Compound  Space group  System  Theory  Adsorption energy of whole H2 in r2SCAN [eV]
α-Sr2VO4  I4/mmm  (001) surface  DFT-r2SCAN  -0.09